DFT results

Compound  Symmetry  System  Method  Remark  Calculated electronic band gap [eV]
ZrRuCoAl  F-43m  -  HSE06 hybrid DFT  -  0.59
Rh₃Si₂  C2/m, No. 12  -  HSE06 hybrid DFT  -  0.00
Ba2Rh2Zn  R-3m  -2.4% biaxial strain in the (0001) plane, other dimensions held  DFT (PBEsol)  -  0.00
ordered In₀.₆Ga₀.₄P₀.₆As₀.₄  Imm2, No. 44  +1% biaxial strain in the (001) plane  HISS  -  1.59
Sr3SSe2  P-3m1  at 2 GPa  HSE06 hybrid DFT  -  3.07
Al₃PAsSb  C222, No. 21  -  B3PW91  -  1.99
KTe  Pbam, No. 55  -  DFT (PBEsol)  -  0.71
ZrTe  Fm-3m, No. 225  -  HSE06 hybrid DFT  -  0.00
MoScN₃  Ama2, No. 40  +4.5% biaxial strain in the (100) plane, other dimensions held  DFT (PBEsol)  -  0.70
PtAgNaF₆  P312, No. 149  -  DD-PBE0  -  6.03
GaPt₂CaSr  Imm2, No. 44  -  HSE06 hybrid DFT  -  0.00
ScC₂  P6/mmm, No. 191  -  HSE06 hybrid DFT  -  0.00
ordered Hf₀.₅Zr₀.₅ZnCuAl  P-4m2, No. 115  -  HSE06 hybrid DFT  -  0.00
ordered In₀.₂₅Al₀.₇₅P₀.₅As₀.₅  Pmm2, No. 25  -  evGW@r2SCAN  -  2.11
KSeO₄  P-1, No. 2  -  PBE0  doubtful: the step to a band edge, which was taken from another method's bands, may not hold here  6.44
OsNb₁₁  Immm, No. 71  at 3 GPa  r2SCAN meta-GGA  -  0.00